Compound, Space group, System, Theory, Result
Ca2Sb, I4/mmm, 121Sb Mössbauer spectrum, r2SCAN+rVV10, Sb isomer shift relative to InSb 1.63 mm/s; antimony nuclear quadrupole coupling e²Qq 1.55 mm/s; Vzz at the Sb nucleus -3.53 ×10²¹ V/m²; Sb quadrupolar asymmetry parameter ηQ 0.00
Ru₂ZrGa, "P4/mmm, tetragonal", -, DFT (r2SCAN), N(EF) 0.47 per eV per atom
Gd₂Cr₂C₃, "C2/m, monoclinic", -, DFT (r2SCAN), C44 49.2 GPa; C55 82.1 GPa; C66 89.6 GPa; C15 -29.9 GPa; C25 11.3 GPa; C35 24.3 GPa
Ag3CoF6, P21/c, -, r2SCAN+U, average cobalt spin moment with its induced spin polarisation included 4 μB